First-principles data

UH2Te in No. 59 by DFT-r2SCAN → mean electron effective mass 5.80 m_e